We ran DFT (r2SCAN) on LaNiZnGe2 [I-4m2] and found that its electron-phonon resistivity at 300 K is 26.7 micro-ohm cm.

We ran DFT (LDA) on Ge₂SSe₃ [Cm] and found that its hole effective mass mh* harmonically averaged over directions is 1.577 m₀.